Calculated properties

As measured, MoC (Fm-3m) has a density of 9.15 g/cm³ (fcc).
Q: What does r²SCAN give for cubic molybdenum monocarbide?
A: The density is 8.65 g/cm³, the cohesive energy is 6.46 eV/atom and the states at Fermi level is 0.583 per eV per atom.

Q: What does PBEsol give for GeB5O7F3 (Cc)?
A: The density is 2.89 g/cm³.

Q: What does PBEsol give for LaAc₂Bi₃Te₂ (I4/mmm, #139)?
A: The density is 8.83 g/cm³ and the states at Fermi level is 0.26 per eV per atom.

Task: estimate the r²SCAN result for LiBeB (P2₁/m, #11).
Answer: density 1.39 g/cm³ and states at Fermi level 0.10 per eV per atom

Task: estimate the PBEsol result for TlScOF₂ (P4/mmm, #123).
Answer: density 6.97 g/cm³

Q: What does r2SCAN+rVV10 give for GeBrF (Pnma)?
A: The density is 4.13 g/cm³, the energy above competing phases is 55 meV/atom and the cohesive energy is 3.48 eV/atom.

Task: estimate the r2SCAN+rVV10 result for NH₃OF₄ (P1, #1).
Answer: density 1.96 g/cm³, energy above competing phases -10 meV/atom and cohesive energy 3.32 eV/atom

Task: estimate the r2SCAN+rVV10 result for gamma-cesium tin tribromide.
Answer: density 4.30 g/cm³, energy above competing phases 0 meV/atom and cohesive energy 3.09 eV/atom

Task: estimate the PBEsol result for MgHf2RuRh2 (P4/mmm).
Answer: density 11.82 g/cm³ and states at Fermi level 0.26 per eV per atom

Q: What does r2SCAN+rVV10 give for NaZn2InTe4 (I-42m)?
A: The density is 4.99 g/cm³, the energy above competing phases is 59 meV/atom and the cohesive energy is 2.72 eV/atom.

Q: What does r²SCAN give for Li2TiWO6 (R3)?
A: The density is 5.68 g/cm³, the energy above competing phases is 11 meV/atom and the cohesive energy is 5.97 eV/atom.

Q: What does r²SCAN give for Ba2BeSi3 (P-6m2)?
A: The density is 4.12 g/cm³, the energy above competing phases is 92 meV/atom, the cohesive energy is 3.97 eV/atom and the states at Fermi level is 0.40 per eV per atom.

Task: estimate the r2SCAN+rVV10 result for NaBe₄P₃ (P4/mmm, #123).
Answer: density 2.16 g/cm³, energy above competing phases 35 meV/atom and cohesive energy 3.83 eV/atom

Q: What does r²SCAN give for TlHCO2 (Cmcm)?
A: The density is 5.45 g/cm³, the energy above competing phases is 123 meV/atom and the cohesive energy is 4.47 eV/atom.

Q: What does r2SCAN+rVV10 give for Li₂Rh₃B₂ (Pbam, #55)?
A: The density is 7.49 g/cm³, the energy above competing phases is -95 meV/atom, the cohesive energy is 5.27 eV/atom and the states at Fermi level is 0.17 per eV per atom.

Task: estimate the rev-vdW-DF2 result for TlCaSbTe3 (C2/m).
Answer: density 6.24 g/cm³ and energy above competing phases 20 meV/atom

Q: What does r2SCAN+rVV10 give for Na2CaHg (P4mm)?
A: The density is 3.76 g/cm³, the energy above competing phases is 29 meV/atom, the cohesive energy is 1.58 eV/atom and the states at Fermi level is 0.50 per eV per atom.

Task: estimate the r²SCAN result for skutterudite LaPt₄Ge₁₂.
Answer: density 9.16 g/cm³, energy above competing phases 10 meV/atom, cohesive energy 4.72 eV/atom and states at Fermi level 0.59 per eV per atom

Task: estimate the PBEsol result for Cu₃InS₄ (P4̄m2, #115).
Answer: density 4.80 g/cm³ and states at Fermi level 0.46 per eV per atom

Task: estimate the r²SCAN result for Y₃RhAu (R3, #146).
Answer: density 7.64 g/cm³, energy above competing phases 43 meV/atom, cohesive energy 4.99 eV/atom and states at Fermi level 1.17 per eV per atom

Task: estimate the LDA result for YMgAl (P6̄2m, #189).
Answer: density 3.46 g/cm³ and states at Fermi level 0.19 per eV per atom

Q: What does r2SCAN+rVV10 give for Ca₃AsBr₃ (Pm3̄m, #221)?
A: The density is 3.54 g/cm³, the energy above competing phases is -13 meV/atom and the cohesive energy is 4.07 eV/atom.

Q: What does r2SCAN+rVV10 give for LiScO2 (I41/amd)?
A: The density is 3.47 g/cm³, the energy above competing phases is -72 meV/atom and the cohesive energy is 6.18 eV/atom.

Q: What does r²SCAN give for Li3Ca4RhN4 (Pm)?
A: The density is 3.29 g/cm³, the energy above competing phases is 117 meV/atom and the cohesive energy is 3.78 eV/atom.